Computed values

Pb2Se3S [Fmm2, orthorhombic]
functional: r²SCAN
highest zone-centre vibration of the computed cell: 370.2 cm⁻¹

TaBa2NaO5 [Immm, orthorhombic]
functional: MACE-MPA-0 (machine-learned potential)
energy of formation: -2.7 eV/atom

CuYSe2 [R-3m, rhombohedral]
functional: r²SCAN
remark: without LO-TO splitting
top optical phonon: 319 cm-1

RuMoHf2 [P4/mmm, tetragonal]
functional: HISS
density of states within about 0.2 eV of the Fermi level: 0.689 states/eV per atom
mean Fermi velocity: 5.762 10⁵ m/s

Li3UO4 [I4/mmm], +3% uniaxial strain along [100]
functional: PET-OMat-S (machine-learned potential)
volume: 11 Å³/atom

CN [Pnnm, orthorhombic], (010) biaxial strain, ε = -0.5%
functional: TASK
computed band gap: 4.2 eV

In2ScYN4 [I4/mmm, tetragonal], under an applied pressure of 8 GPa
functional: HSE
change in volume: -3.846 %

CdCaPH [R-3m, rhombohedral]
functional: GGA-PBEsol
elastic Debye temperature: 380.2 K